Computed values

| formula | symmetry | case | observed | theory | remark | surface energy [J/m2] |
|---|---|---|---|---|---|---|
| (0 1 0)-oriented HfTaNbC3 surface | Imm2, #44 | 9.0 Å slab | - | PET-OMat-S (machine-learned potential) | - | 1.31 |
| (10-10)-oriented LaNiZn surface | P-62m, #189 | 6.2 Å slab | - | GGA-PBE | doubtful: it includes the strain energy of another functional's geometry | 1.40 |
| (1 0 0)-oriented Co2Al3 surface | C2/m, #12 | 11.1 Å slab | - | GGA-PBE | doubtful: it includes the strain energy of another functional's geometry | 1.31 |
| (1 0 0)-oriented TiNbGe2 surface | Cmmm, #65 | 3.6 Å slab | - | GGA-PBEsol | - | 2.02 |
| (0 1 0)-oriented SnSiO4 surface | Cmmm, #65 | 9.6 Å slab | - | CHGNet 0.3.0 (machine-learned potential) | - | 1.04 |
| (11-20)-oriented NbSi3C4 surface | R3m, #160 | 7.8 Å slab | - | GGA-PBEsol | - | 2.37 |
| (0 0 1)-oriented scheelite-type NaReO4 surface | - | 8.7 Å slab | - | GGA-PBEsol | - | 0.19 |
| (11-20)-oriented PdNi surface | P-6m2, #187 | 5.4 Å slab | - | PET-OMat-S (machine-learned potential) | - | 1.66 |
| (11-20)-oriented ScInN2 surface | R-3m, #166 | 14.8 Å slab | - | GGA-PBE | - | 1.93 |
| (1 1 0)-oriented AlCu surface | P4/mmm, #123 | 11.8 Å slab | - | GGA-PBE | doubtful: it includes the strain energy of another functional's geometry | 1.04 |
| (11-20)-oriented wurtzite GaAs surface | P6_3mc, #186 | 4.0 Å slab | GaAs (zinc-blende, F-43m): surface energy = 0.86 J/m² ((110) face) | PET-OMat-S (machine-learned potential) | - | 0.41 |
| HfZrCN | P4/mmm | (110) surface, 4.6 Å film | - | GGA-PBE | - | 1.61 |
| (0 1 0)-oriented Si2CGe surface | Cm, #8 | 5.1 Å slab | - | PET-MAD-S 1.6 (machine-learned potential) | - | 1.29 |
| CrP | P63/mmc | (11-20) surface, 9.1 Å film | - | SevenNet-l3i5 (machine-learned potential) | - | 1.21 |
| (0 1 0)-oriented Co4HfZrSi4 surface | C2/m, #12 | 3.7 Å slab | - | RPBE | doubtful: it includes the strain energy of another functional's geometry | 2.33 |
| (1 0 0)-oriented Y2ScInN4 surface | I4/mmm, #139 | 9.5 Å slab | - | LDA | doubtful: it includes the strain energy of another functional's geometry | 1.22 |
| (1 0 0)-oriented LiAl3 surface | I4/mmm, #139 | 10.1 Å slab | - | PET-MAD-S 1.6 (machine-learned potential) | - | 0.99 |
| (0 0 1)-oriented TaNb2CN2 surface | Immm, #71 | 4.7 Å slab | - | GGA-PBEsol | - | 2.09 |
| (1 1 0)-oriented zinc-blende ZnS surface | - | 17.1 Å slab | - | GGA-PBE | doubtful: it includes the strain energy of another functional's geometry | 0.41 |
| (1 0 0)-oriented MnP-type NiSi surface | Pnma, #62 | 15.3 Å slab | - | GGA-PBEsol | - | 2.44 |
| (0 1 0)-oriented Au2O3 surface | Fdd2, #43 | 12.8 Å slab | - | GGA-PBE | doubtful: it includes the strain energy of another functional's geometry | 1.32 |
| (11-20)-oriented CdZnSeTe surface | P3m1, #156 | 6.4 Å slab | - | LAK | doubtful: it includes the strain energy of another functional's geometry | 0.19 |
| (11-20)-oriented MgZnO2 surface | R-3m, #166 | 8.9 Å slab | - | rigid-ion Morse (force field) | - | 1.97 |
| (0 1 0)-oriented Rh2O3(II)-type In2O3 surface | - | 11.0 Å slab | - | r²SCAN | - | 1.58 |